First-principles data

formula, symmetry, system, theory, remark, substitution energy [eV]
As3 In5 N2, Cm, "point defect S_N, 1 in 6", MS-PBEl, doubtful: it includes the strain energy of another functional's geometry, -1.85
Ge2 Ni1 Y1 Zn1, I-4m2, "point defect La_Y, 1 in 5", optB88-vdW, doubtful: it includes the strain energy of another functional's geometry, -0.15
spinel GeCu2O4, I41/amd, "Cl substituting for O, 1 in 16", BEEF-vdW, doubtful: it includes the strain energy of another functional's geometry, 1.60
C5 Si3 Ti2, I-4m2, "point defect Ta_Ti, 1 in 10", MACE-MPA-0 (machine-learned potential), -, -0.25
Se4 Ta1 Zr1, P-3m1, "point defect Bi_Se (next to 3 Ta), 1 in 16", HSE06+D3(BJ), doubtful, 1.92
Mg1 O7 Si2 Sn1, C2, "point defect Al_Si, 1 in 6", HSE06, doubtful: it includes the strain energy of another functional's geometry, 2.75
Ca2IrCuN, P4/mmm, "Sn substituting for Ir, 1 in 6", SevenNet-l3i5 (machine-learned potential), -, 0.37
TaMoS4, P-6m2, "I substituting for S (next to 3 Mo), 1 in 16", LDA, doubtful: it includes the strain energy of another functional's geometry, 1.02
ZrTa2Si2, P4/mbm, "Ti substituting for Zr, 1 in 6", MACE-MPA-0 (machine-learned potential), -, -0.03
Y2ScNiCu2Al3, Amm2, "Cd substituting for Cu, 1 in 8", PBEsol, -, 0.34
Hg1 S2 Te1 Zn2, P3m1, "point defect Sb_Te (next to 4 Zn), 1 in 8", r2SCAN+rVV10, -, 1.35
B20 NiSi, P213, "point defect Ir_Si, 1 in 16", HSE06, doubtful: it includes the strain energy of another functional's geometry, -1.73
Al2 Cu4 Sr3, C2/m, "point defect Ba_Sr (15-fold site), 1 in 9", r²SCAN, -, 0.24
D022 Pd3In, -, "point defect Cu_In, 1 in 8", r2SCAN+rVV10, doubtful, 2.04
AgHg2AlS4, I-42m, "Pb substituting for Ag, 1 in 5", BLYP, -, 0.17
Bi2 Sb2 Se1 Te5, C2/m, "point defect Sn_Bi, 1 in 6", N12, doubtful: it includes the strain energy of another functional's geometry, 0.33
Hf3TiSe6Te2, P2/m, "I substituting for Se (next to 3 Hf), 1 in 24", HSE06+D3(BJ), -, 0.31
Al3 Ru2, I4/mmm, "point defect In_Ru, 1 in 10", SevenNet-0 (machine-learned potential), -, 1.66
Ba1 Na1 O7 Sc1 Si2, P21/m, "point defect H_O (site 1 of 5), 1 in 14", PBEsol, -, 6.79
C3 Ge1 Si2, Cm, "point defect B_Si (3-fold site), 1 in 12", vdW-DF3-opt2, doubtful: it includes the strain energy of another functional's geometry, 0.94
NiAs-type NbS, P63/mmc, "Cl substituting for S, 1 in 18", PBEsol, -, 1.86
Ta1 Zn3, P4/mmm, "point defect Al_Zn (next to 4 Ta and 8 Zn), 1 in 24", BEEF-vdW, doubtful: it includes the strain energy of another functional's geometry, 0.03
Ga3Al3P5Sb, P3m1, "Zn substituting for Al (site 1 of 3), 1 in 9", r2SCAN+SOC, doubtful: it includes the strain energy of another functional's geometry, 0.34
Mn2 O6 Pb1, P-31m, "point defect Al_Mn, 1 in 6", PBEsol, not the ground state, -2.05